DFT results

| crystal | symmetry | case | functional | remark | result |
|---|---|---|---|---|---|
| ordered Cd<sub>0.5</sub>Zn<sub>0.5</sub>Te | R3m | at 2 GPa | bond-order (force field) | without LO-TO splitting | highest Γ-point phonon frequency 237 cm⁻¹ |
| GaAlAsSb | R3m | - | DFT (PBEsol) | - | harmonic mean of the directional hole effective masses 0.110 m₀; G<sub>VRH</sub> 34.84 GPa; aggregate Young's modulus Y (VRH) 87.79 GPa; elastic tensor component C<sub>11</sub> 114.4 GPa; elastic tensor component C<sub>12</sub> 37.86 GPa |
| ordered InP<sub>0.5</sub>As<sub>0.5</sub> | Pmn2<sub>1</sub> | - | DFT (r2SCAN) | - | ΔH<sub>f</sub> -0.4 eV atom⁻¹ |
| rubidium vanadium manganese oxide (RbVMnO<sub>6</sub>) | Imma | - | RPBE | - | magnetic moment 0.1 μB/atom |
| delta-HfH<sub>2</sub> | - | - | DFT (PBE) | - | Fermi-surface average of v<sub>F</sub> 2.795 10⁵ m/s |
| yttrium scandium gallium nitride (YScGaN<sub>3</sub>) | P3m1 | -2.4% biaxial strain in the (0001) plane | DFT (PBEsol) | - | ε(0) 45 |
| titanium iridium oxide (TiIr<sub>3</sub>O<sub>8</sub>) | C2/m | - | DFT (PBEsol) | - | DOS within ~0.4 eV of E<sub>F</sub> 0.411 states/eV per atom |
| ordered YRe<sub>2</sub>Si<sub>0.5</sub>Ge<sub>0.5</sub>C | Amm2 | at 12 GPa | DFT (PBEsol) | - | cell volume per atom 15 Å3/atom |
| ordered Sn<sub>0.5</sub>Si<sub>0.5</sub>O<sub>2</sub> | Pc | +3% uniaxial strain along [010], other dimensions held | PET-MAD-S 1.6 (machine-learned potential) | - | energy difference ΔE with respect to the unstrained lattice 1.240 meV atom⁻¹; stress along the uniaxial loading direction (positive for tension) 0.863 GPa |
| indium gallium sulfide (InGaS<sub>3</sub>) | R32 | -0.8% biaxial strain in the (0001) plane | DFT (PBEsol) | - | ε<sub>zz</sub> (z normal to the (0001) plane) 0.654 % |
| ordered Hg<sub>0.125</sub>Zn<sub>0.875</sub>Te | Pm | - | PET-OMat-S+D3(BJ) (machine-learned potential) | - | cell volume per atom 29 Å3/atom |
| CrWVO6 | P-421m | +2.4% biaxial strain in the (001) plane | DFT (PBE) | - | magnetic moment 0.6 μB/atom |